harmonic transition-state theory on optB88-vdW//rev-vdW-DF2 predicts that the reaction Ru(CH2CHCHCH2)(PhEt)* → Ru(cyclo[C(CHCH3)CHCHCHCHCH])(CH2CHCHCH2)* + H* on Ru(0001) precovered with 7.5 H per nm² (1.59 nm² cell, PhEt: ethylbenzene) (remark: the same calculation in rev-vdW-DF2 missed its lab check on clean surfaces' barriers; may be too fast, as any rise to the separated fragments isn't counted) has a log10 k_fwd (s⁻¹) at 200 °C of 8.9, a log10 k_fwd (s⁻¹) at 300 °C of 9.6, a log10 k_fwd (s⁻¹) at 400 °C of 10.1 and a log10 of the reactive sticking coefficient at 300 °C, neglecting site blocking by the layer of 0.0.